Simulation summary

Task: estimate the rev-vdW-DF2 result for the band of the symmetric C-H stretch of CH3 bonded to Si (3 modes per cell) at the reacting site after the step O-H* + SiMe3(NMe2) → O-SiMe3* + HNMe2 on α-quartz SiO2(0001) with 9.7 geminal silanols per nm² (lateral cell size 1.4 nm²) (remark: such values missed their lab check in r2SCAN+rVV10; the product may have lower forms).
Answer: harmonic wavenumber (intensity-weighted mean) 2938 cm-1